| crystal | symmetry | theory | result |
|---|---|---|---|
| Tc2Lu Laves phase | - | r²SCAN | ε″ (interband, 0.5 eV) 86; ε″ (interband, 0.75 eV) 78; ε″ (interband, 1 eV) 64; ε″ (interband, 1.25 eV) 49; ε″ (interband, 1.5 eV) 42; ε″ (interband, 2 eV) 29 |
| NbBaS3 | P63/mmc, #194 | r²SCAN | ε″ (interband, 3 eV) 4.7; ε″ (interband, 5 eV) 8.9 |
| Ni9Zr2Sb | P4/mmm, #123 | r²SCAN | ε″ (interband, 3 eV) 21; ε″ (interband, 5 eV) 7.0 |
| Ga3Zn3Nb2 | Pmmm, #47 | r²SCAN | ε″ (interband, 0.5 eV) 20; ε″ (interband, 0.75 eV) 17; ε″ (interband, 1 eV) 15; ε″ (interband, 1.25 eV) 14; ε″ (interband, 1.5 eV) 15; ε″ (interband, 2 eV) 15 |
| TaPd2Au | Pmmm | r²SCAN | ε″ (interband, 3 eV) 16; ε″ (interband, 5 eV) 9.7 |
| Ag3TeSe2 | P21/m | r2SCAN+rVV10 | ε″ (interband, 0.5 eV) 29; ε″ (interband, 0.75 eV) 22; ε″ (interband, 1 eV) 13; ε″ (interband, 1.25 eV) 9.8; ε″ (interband, 1.5 eV) 8.7; ε″ (interband, 2 eV) 10 |
| Ta4CN | C2/m, #12 | r²SCAN | ε″ (interband, 3 eV) 15; ε″ (interband, 5 eV) 11 |
| Al2Ni2Ca | P4/nmm, #129 | r²SCAN | ε″ (interband, 3 eV) 7.8; ε″ (interband, 5 eV) 4.6 |
| La4AsTe2S | P2/m, #10 | r2SCAN+rVV10 | ε″ (interband, 3 eV) 5.2; ε″ (interband, 5 eV) 8.0 |
| Bi2CuSr | P4/nmm, #129 | r2SCAN+rVV10 | ε″ (interband, 0.5 eV) 74; ε″ (interband, 0.75 eV) 32; ε″ (interband, 1 eV) 14; ε″ (interband, 1.25 eV) 4.8; ε″ (interband, 1.5 eV) 2.9; ε″ (interband, 2 eV) 3.0 |
| Sn3CaSe4 | Cmmm, #65 | r2SCAN+rVV10 | ε″ (interband, 3 eV) 18; ε″ (interband, 5 eV) 8.7 |
| La21Mn8C12Bi7 | Fm-3m | r²SCAN | ε″ (interband, 3 eV) 12; ε″ (interband, 5 eV) 9.3 |
| Sn2Ni2Ca | C2/m, #12 | r²SCAN | ε″ (interband, 3 eV) 11; ε″ (interband, 5 eV) 7.6 |
| Ag4CaSb2 | R-3m, #166 | r²SCAN | ε″ (interband, 0.5 eV) 8.2; ε″ (interband, 0.75 eV) 3.1; ε″ (interband, 1 eV) 1.4; ε″ (interband, 1.25 eV) 3.9; ε″ (interband, 1.5 eV) 8.2; ε″ (interband, 2 eV) 27 |
| SnCuPdNi | I-4m2, #119 | r²SCAN | ε″ (interband, 3 eV) 10; ε″ (interband, 5 eV) 7.5 |
| IrRhMg2O8 | Cmmm, #65 | r²SCAN | ε″ (interband, 0.5 eV) 7.8; ε″ (interband, 0.75 eV) 11; ε″ (interband, 1 eV) 9.7; ε″ (interband, 1.25 eV) 8.6; ε″ (interband, 1.5 eV) 10; ε″ (interband, 2 eV) 16 |
| V3As2 | P4/m, #83 | r²SCAN | ε″ (interband, 0.5 eV) 50; ε″ (interband, 0.75 eV) 38; ε″ (interband, 1 eV) 31; ε″ (interband, 1.25 eV) 26; ε″ (interband, 1.5 eV) 23; ε″ (interband, 2 eV) 19 |
| Rh7ScCa2P3 | I-4m2, #119 | r²SCAN | ε″ (interband, 3 eV) 11; ε″ (interband, 5 eV) 6.2 |
| Mg9Ca2Ba | R-3m, #166 | r²SCAN | ε″ (interband, 0.5 eV) 91; ε″ (interband, 0.75 eV) 61; ε″ (interband, 1 eV) 40; ε″ (interband, 1.25 eV) 27; ε″ (interband, 1.5 eV) 15; ε″ (interband, 2 eV) 11 |
| YFe | P63/mmc | r2SCAN+rVV10 | ε″ (interband, 0.5 eV) 42; ε″ (interband, 0.75 eV) 29; ε″ (interband, 1 eV) 34; ε″ (interband, 1.25 eV) 27; ε″ (interband, 1.5 eV) 18; ε″ (interband, 2 eV) 17 |
| SnPd2Y2 | P4/mbm, #127 | r²SCAN | ε″ (interband, 0.5 eV) 54; ε″ (interband, 0.75 eV) 48; ε″ (interband, 1 eV) 35; ε″ (interband, 1.25 eV) 20; ε″ (interband, 1.5 eV) 16; ε″ (interband, 2 eV) 16 |
| Ga2Cu2ScLa | P-3m1, #164 | r²SCAN | ε″ (interband, 0.5 eV) 33; ε″ (interband, 0.75 eV) 41; ε″ (interband, 1 eV) 34; ε″ (interband, 1.25 eV) 20; ε″ (interband, 1.5 eV) 19; ε″ (interband, 2 eV) 16 |
| CaGaTeO5 | C2/c | r²SCAN | ε″ (interband, 3 eV) 0.23; ε″ (interband, 5 eV) 1.3 |
| CaGaSb | Cmcm | r2SCAN+rVV10 | ε″ (interband, 3 eV) 19; ε″ (interband, 5 eV) 8.2 |